Simulation summary

compound, space group, system, theory, remark, result
LaTaO4, P-4m2, on the lattice of YTaO4, DFT-PBEsol, doubtful, mean distance to the nearest neighbour 2.147 Å; mean distance from the La site to its 4 nearest neighbours 2.328 Å
MgZnGe2O6, #146, "+2% equibiaxial strain in (0001), other strain components zero", DFT-PBEsol, -, mean distance to the nearest neighbour 1.929 Å; shortest distance from Zn to its first shell of neighbours 2.010 Å; longest distance from Zn to its first shell of neighbours 2.010 Å
Lu2CdS4, Fd-3m, "+1.6% biaxial strain in the (001) plane, other dimensions held", DFT-r2SCAN, -, mean distance to the nearest neighbour 2.622 Å; shortest distance from Lu to its first shell of neighbours 2.698 Å; longest distance from Lu to its first shell of neighbours 2.709 Å
TiZr2S4Se2, -, 2D sheet, DFT-PBE, -, mean distance to the nearest neighbour 2.529 Å; height between the outermost atoms 3.290 Å; lattice constant a 3.645 Å; lattice constant b 18.88 Å; mean distance from the Zr site to its 6 nearest neighbours 2.607 Å
Al4PAs2Sb, Pm, "-2.25% biaxial strain in the (010) plane, other dimensions held", DFT-PBEsol, -, mean distance to the nearest neighbour 2.406 Å; shortest distance from P to its first shell of neighbours 2.325 Å; longest distance from P to its first shell of neighbours 2.376 Å
TiGeSi, #22, "-3% [001] uniaxial strain, lateral dimensions fixed", DFT-PBE, -, mean distance to the nearest neighbour 2.543 Å; shortest distance from Ti to its first shell of neighbours 2.541 Å; longest distance from Ti to its first shell of neighbours 2.848 Å
zinc blende titanium monocarbide, -, constrained to the TaC lattice, DFT (LDA), -, mean distance to the nearest neighbour 2.066 Å; mean distance from the Ti site to its 4 nearest neighbours 2.066 Å
Pd3Ni3GeSi2, #174, "-3% equibiaxial strain in (0001), other strain components zero", DFT-PBEsol, -, mean distance to the nearest neighbour 2.319 Å; shortest distance from Ni to its first shell of neighbours 2.276 Å; longest distance from Ni to its first shell of neighbours 2.292 Å
Mg2Zn2SeTe3, Pmm2, +1.8% shear strain between [001] and [010], DFT-PBE, -, mean distance to the nearest neighbour 2.629 Å; shortest distance from Se to its first shell of neighbours 2.576 Å; longest distance from Se to its first shell of neighbours 2.601 Å
Ge3S4Se2, -, 2D sheet, DFT-PBEsol, -, mean distance to the nearest neighbour 2.431 Å; height between the outermost atoms 2.933 Å; lattice constant a 3.459 Å; lattice constant b 17.93 Å; mean distance from the Ge site to its 6 nearest neighbours 2.453 Å
Ti2Cl3I3, #6, "+2.25% [010] uniaxial strain, lateral dimensions fixed", PBE+D3(BJ), -, mean distance to the nearest neighbour 2.543 Å; shortest distance from I to its first shell of neighbours 2.742 Å; longest distance from I to its first shell of neighbours 2.819 Å
TaInPCl, -, 2D sheet, DFT-PBE, -, mean distance to the nearest neighbour 2.535 Å; height between the outermost atoms 5.930 Å; lattice constant a 3.300 Å; mean distance from the Cl site to its 3 nearest neighbours 2.573 Å
InScAlN3, P21, on the lattice of InGaAlN3, DFT-PBEsol, -, mean distance to the nearest neighbour 1.921 Å; mean distance from the Sc site to its 4 nearest neighbours 2.044 Å
HfGe2SiO8, #47, constrained to the HfSn2SiO8 lattice, DFT-r2SCAN, -, mean distance to the nearest neighbour 1.962 Å; mean distance from the Ge site to its 6 nearest neighbours 2.003 Å
Ag4PdNiSn2, P-4m2, +4.5% shear strain between [001] and [110], DFT-PBEsol, -, mean distance to the nearest neighbour 2.712 Å; shortest distance from Ag to its first shell of neighbours 2.739 Å; longest distance from Ag to its first shell of neighbours 3.061 Å
Al3PAs2, #156, sheared by +4.5% between the [11-20] and [0001] axes, DFT-PBE, -, mean distance to the nearest neighbour 2.423 Å; shortest distance from Al to its first shell of neighbours 2.388 Å; longest distance from Al to its first shell of neighbours 2.481 Å
α-quartz GeO2, P3221, "+3% biaxial strain in the (0001) plane, other dimensions held", DFT-PBEsol, -, mean distance to the nearest neighbour 1.755 Å; shortest distance from O to its first shell of neighbours 1.755 Å; longest distance from O to its first shell of neighbours 1.759 Å
SnGeSSe, #11, "-1.5% equibiaxial strain in (001), other strain components zero", rev-vdW-DF2, -, mean distance to the nearest neighbour 2.556 Å; shortest distance from Ge to its first shell of neighbours 2.455 Å; longest distance from Ge to its first shell of neighbours 2.628 Å
La2LuScO6, #8, constrained to the La2YLuO6 lattice, DFT-PBE, -, mean distance to the nearest neighbour 2.228 Å; mean distance from the Sc site to its 4 nearest neighbours 2.101 Å
tellurium, #221, sheared by +3% between the [110] and [001] axes, DFT-PBEsol, -, mean distance to the nearest neighbour 3.152 Å; shortest distance from Te to its first shell of neighbours 3.152 Å; longest distance from Te to its first shell of neighbours 3.152 Å
Cu2InGaO4, P-3m1, +4.5% shear strain between [11-20] and [1-100], DFT-PBEsol, -, mean distance to the nearest neighbour 1.893 Å; shortest distance from O to its first shell of neighbours 1.832 Å; longest distance from O to its first shell of neighbours 2.091 Å
HfZrMoN3, P3m1, "+2.4% biaxial strain in the (0001) plane, other dimensions held", DFT (LDA), -, mean distance to the nearest neighbour 2.214 Å; shortest distance from Zr to its first shell of neighbours 2.256 Å; longest distance from Zr to its first shell of neighbours 2.328 Å
silver aluminium telluride, #6, "+3% [100] uniaxial strain, lateral dimensions fixed", DFT-PBEsol, -, mean distance to the nearest neighbour 2.718 Å; shortest distance from Te to its first shell of neighbours 2.731 Å; longest distance from Te to its first shell of neighbours 2.911 Å
Li3Pd, I4/mmm, on the lattice of Li3In, DFT-PBEsol, -, mean distance to the nearest neighbour 2.903 Å; mean distance from the Pd site to its 12 nearest neighbours 2.937 Å
BaSrIrO4, I4mm, +1.5% shear strain between [100] and [001], DFT-PBEsol, -, mean distance to the nearest neighbour 2.155 Å; shortest distance from Ba to its first shell of neighbours 2.522 Å; longest distance from Ba to its first shell of neighbours 2.861 Å
B2 HfRu, -, "-3% equibiaxial strain in (110), other strain components zero", DFT-PBEsol, -, mean distance to the nearest neighbour 2.696 Å; shortest distance from Ru to its first shell of neighbours 2.696 Å; longest distance from Ru to its first shell of neighbours 2.752 Å
Al2PAs, #160, "-3% equibiaxial strain in (0001), other strain components zero", DFT-PBE, -, mean distance to the nearest neighbour 2.374 Å; shortest distance from P to its first shell of neighbours 2.356 Å; longest distance from P to its first shell of neighbours 2.360 Å
pyrite-type iridium dioxide, -, "+2% equibiaxial strain in (111), other strain components zero", DFT-PBEsol, -, mean distance to the nearest neighbour 2.008 Å; shortest distance from Ir to its first shell of neighbours 2.002 Å; longest distance from Ir to its first shell of neighbours 2.028 Å
Ba2La2CdO6, #139, constrained to the Ba2La2MnO6 lattice, DFT-PBEsol, -, mean distance to the nearest neighbour 2.250 Å; mean distance from the Cd site to its 4 nearest neighbours 1.890 Å
Sc2GaN3, I4/mmm, on the lattice of Sc2AlN3, DFT-PBE, -, mean distance to the nearest neighbour 2.141 Å; mean distance from the Ga site to its 6 nearest neighbours 2.190 Å
Sr2AlTaO6, P4/mmm, on the lattice of Sr2ScTaO6, DFT-r2SCAN, -, mean distance to the nearest neighbour 2.148 Å; mean distance from the Al site to its 6 nearest neighbours 2.042 Å
SnGeSiN4, Pm, "+1% uniaxial strain along [100], other dimensions held", DFT-PBEsol, -, mean distance to the nearest neighbour 1.831 Å; shortest distance from Ge to its first shell of neighbours 1.811 Å; longest distance from Ge to its first shell of neighbours 1.890 Å